Calculated properties

Calculations on the (001) surface of HfPd5Sb2 (I4/mmm) with DFT (r2SCAN) yield a work function of 4.57 eV.
With r²SCAN+rVV10, we obtain for Os2TaHf(111) surface (Fm-3m, #225) a work function of 3.51 eV.
With r²SCAN+rVV10, we obtain for the (11-21) surface of Ca5As3 (P63/mcm) a work function of 2.61 eV.
With DFT (r2SCAN), we obtain for Ti5N4(10-12) surface (P-3m1, #164) a work function of 3.05 eV.